Simulation summary

LaBiSnO₆ (space group P3̄1c) / DFT-r2SCAN / distance to the next valence band 0.00 eV
defect stannite ZnIn₂Se₄ / r²SCAN+rVV10 / distance to the next valence band 0.00 eV
Cs3CdI5 (space group Pnma) / r²SCAN+rVV10 / distance to the next valence band 0.00 eV
Ba₄N₂ClF (space group R3̄m) / r²SCAN+rVV10 / distance to the next valence band 0.01 eV
Tl₆PoO₆ (space group R3̄) / DFT-r2SCAN / distance to the next valence band 0.00 eV
GeTe2F12 (space group Pnnm) / DFT-r2SCAN / distance to the next valence band 0.00 eV
ordered Cs₀.₂₅Rb₀.₇₅Cl (space group Pm3̄m) / r²SCAN+rVV10 / distance to the next valence band 0.00 eV
K₄B₁₀O₁₅(OH)₄ (space group C2/c) / DFT-r2SCAN / distance to the next valence band 0.00 eV
Na₃B₅O₉·H₂O (space group Pca2₁) / DFT-r2SCAN / distance to the next valence band 0.00 eV
K₂TiSnO₄ (space group Pmmn) / DFT-r2SCAN / distance to the next valence band 0.32 eV
C₈H₆ClN₃O₂S₄ (space group P1̄) / r²SCAN+rVV10 / distance to the next valence band 0.00 eV
Na₂PbCl₆ (space group R3̄) / r²SCAN+rVV10 / distance to the next valence band 0.07 eV
ilmenite ZnSnO₃ / DFT-r2SCAN / distance to the next valence band 0.00 eV
CsRb2InI4 (space group P2/m) / r²SCAN+rVV10 / distance to the next valence band 0.75 eV
Na₅LuMo₄O₁₆ (space group I4₁/a) / DFT-r2SCAN / distance to the next valence band 0.00 eV
TlIrBr₆ (space group C2/m) / r²SCAN+rVV10 / distance to the next valence band 0.18 eV